According to DFT-HSE06, a near-interface Ge vacancy in GeO2/Ge(001) (5.1 Å into the Ge from interface 1, at a site bonded to 4 Ge) (remark: one site in one model; one charge is only metastable; not converged with the cell's size; this method missed its lab check) has an ε(+1/0) − E_VBM, Ge of -0.39 eV, an E_CBM(Ge) − ε(+1/0) of 1.05 eV, a +1/0 trap level above the valence band edge of amorphous GeO2 of 3.15 eV, a trap depth below the conduction band of amorphous GeO2, +1/0 transition of 2.04 eV, an ε(-2/-3) − E_VBM, Ge of 0.79 eV and an E_CBM(Ge) − ε(-2/-3) of -0.13 eV.

According to TASK, a (V_O + 2H) defect near the interface of Al2O3 with the Ge(001) substrate (0.4 Å into the amorphous Al2O3 from interface 1, the upper (001) face of germanium against Al2O3) (remark: one site in one model; a metastable level in HSE06; the passivant doesn't stay bonded at the defect; includes a wider rearrangement of the stack; the same calculation in HSE06 missed its lab check) has an ε(+1/0) − E_VBM, Ge of 0.16 eV.

According to DFT-HSE06, a Ge vacancy near the interface of HfO2 on Ge(001) (1.8 Å into the Ge from interface 1, the upper (001) face of Ge against HfO2, at a site bonded to 4 Ge) (remark: one site in one model; one charge is only metastable; includes a wider rearrangement of the stack; not converged with the cell's size; this method missed its lab check) has an ε(+1/0) − E_VBM, Ge of 2.02 eV, an E_CBM(Ge) − ε(+1/0) of -1.35 eV, a +1/0 trap level above the valence band edge of amorphous HfO2 of 3.88 eV, a trap depth below the conduction band of amorphous HfO2, +1/0 transition of 1.67 eV, an ε(-2/-3) − E_VBM, Ge of 2.07 eV and an E_CBM(Ge) − ε(-2/-3) of -1.41 eV.

At the DFT-HSE06 level, interstitial H near the SiO2/Ge(001) interface (host a-SiO2, depth from interface 2: 2.4 Å, bonded neighbors: 1 O at q = +1, 1 H at q = -1) (remark: one site in one model; one charge is only metastable; the defect moves or rebonds away from this site; its depth differs with its charge; this method missed its lab check) shows an ε(+1/0) − E_VBM, Ge of 0.93 eV, an E_CBM(Ge) − ε(+1/0) of -0.26 eV, a +1/0 trap level above the valence band edge of amorphous SiO2 of 4.62 eV and a trap depth below the conduction band of amorphous SiO2, +1/0 transition of 2.85 eV.